At the r2SCAN+rVV10 level, a free-standing (111) film of 5 cation layers cut from monoclinic (P21/c) HfO2 (with 3 HCl taken up on each face per 49 Å² cell) (remark: not checked against measurements; sensitive to the arrangement of H) shows a mean M–(μ_4-O) bond distance on the face with the lower vacuum energy level of 2.16 angstrom, a Bader charge averaged over O sites bound to 4 cations on the face of lower vacuum level of -1.33 e, a mean bond length of OH with 2 nearest-neighbour cations at the face of lower vacuum energy of 2.16 angstrom, a mean q$_{Bader}$ of OH bound to 2 cations (face with lower E$_{vac}$) of -0.69 e, a mean d(cation–H$_{2}$O) for H$_{2}$O bonded to 1 cation on the face with lower E$_{vac}$ of 2.20 angstrom and an avg. Bader charge of 1-fold cation-coordinated H$_{2}$O on the slab face with lower E$_{vac}$ of 0.03 e. At the r2SCAN+rVV10 level, a polar o-phase (Pca21) ZrO$_{2}$ (001) film with 6 layers of metal ions and vacuum on both sides (polar axis: c, cell: 1x2 (53 Å²), positive face: F⁻ added, negative face: F replaces O, 3 of each per cell) (remark: not checked against measurements) shows an average M–O_4c bond length on the positive polar face of 2.22 angstrom and an average net atomic charge (Bader) of oxygen with 4 cation neighbors at the polarization's positive face of -1.36 e. At the r2SCAN+rVV10 level, a free-standing (-111) film of 5 cation layers cut from monoclinic (P21/c) Hf0.5Zr0.5O2 (Hf and Zr in alternate planes, with 4 × (O replaced by NH) on each face per 44 Å² cell) (remark: not checked against measurements; sensitive to the arrangement of H) shows a mean M–(μ_4-O) bond distance on the face with the lower vacuum energy level of 2.18 angstrom and a Bader charge averaged over O sites bound to 4 cations on the face of lower vacuum level of -1.36 e.